Calculated properties

HSE06 on r2SCAN geometries predicts that an In atom (bonded to 5 O at 2.09 to 2.16 Å) in amorphous phase of In-Ga-Zn-O with 3:1:1 cation stoichiometry (defect-free, quenched sample 8) (remark: such values missed their lab check, which had only other elements; a learned potential made the glass) has a QCC C_Q for In-115 of 247 MHz.
rev-vdW-DF2 predicts that adsorbed CH3C(O)2CHC(CH3)O on Pt(111) has a d(O_ads–Pt_surf), shortest of 2.00 Å, a d(C_ads–Pt_surf), shortest of 2.08 Å, a longest C-C bond length in the adsorbate of 1.60 Å and a maximum C-O bond length within the adsorbate of 1.40 Å.
HSE06 ΔSCF on r2SCAN+rVV10 geometries predicts that a Co atom (bonded to 7 C) of intact adsorbed CoCp(CO)2 on fluorinated m-HfO2(-111) at a coverage of 18.3 F atoms nm⁻² (coverage 0.76 per nm²) (remark: its lab check passed, but had no case like this; the surface is metastable, as it has a lower form; its calibration, in a metal, may not carry over; a bond of the surface opens; less sure for a transition metal in a compound) has a binding energy Eb of the cobalt 2p3/2 level with respect to the vacuum level of the surface without adsorbates (calibrated to one measured line) of 786.90 eV.
rev-vdW-DF2 predicts that the SiH3SiHSiH3–H bond-breaking step Si3H8* → SiH3SiHSiH3* + H* on Si-terminated NbSi2(10-12) with 7.8 CH3O nm⁻² preadsorbed (1.53 nm² cell) (remark: this method missed its lab check on clean surfaces' barriers; the surface itself rearranges; the barrier may be too low, as DFT didn't follow the whole path) has a transition-state level on the energy profile, with the gas-phase reactant as zero of 1.60 eV.
HSE06 on r2SCAN geometries gives an In atom (bonded to 6 O at 2.06 to 2.52 Å) in amorphous phase of In-Ga-Zn-O with 1:4:1 cation stoichiometry (defect-free, quenched sample 4) (remark: such values missed their lab check, which had only other elements; a learned potential made the glass) a QCC C_Q for In-115 of -173 MHz.
RPBE//r2SCAN+rVV10 predicts that the reaction SiHCl2* → SiHCl* + Cl* (decomposition of an adsorbed fragment; the group's Cl moves to a surface Ge atom that is bonded to its site, and its Si atom bonds to a surface Ge atom that is bonded to its site) at neighbouring atoms of two dimers in one row (Ge-SiHCl2 and Ge-H) on otherwise bare Ge(001)-(2×1) (2.56 nm² cell) (remark: not checked against measurements; the reference surface relaxed to a lower form) has a best-site reaction energy to the product, among the sites sampled of 0.44 eV.
HSE06 on r2SCAN+rVV10 geometries gives TiO2:Sb (anatase, 4 Sb in place of Ti plus 1 vacant Ti site per 12 f.u.) (lowest arrangement found, stress-free) (remark: the same calculation in r2SCAN+rVV10 missed its lab check; the rutile cell can't hold a distortion that may lower it; these methods wrongly put other TiO2 phases below rutile) a total-energy difference (this phase minus rutile) of -13.0 meV per formula unit.
DFT (r2SCAN) predicts that vacancy-compensated La-doped ZrO2 in the antipolar Pbca structure, 12.5% La on cation sites, 3.12% V_O on O sites (clamped to the polar phase's (111) plane at -2% biaxial strain, in its own lowest orientation, one quasi-random Zr28La4O62 cell) (remark: not checked against measurements) has a min(apc, bpc, cpc) of 5.136 Å, a median of the three pseudocubic lattice parameters of 5.159 Å and a long-axis lattice parameter of the pseudocubic cell of 5.242 Å.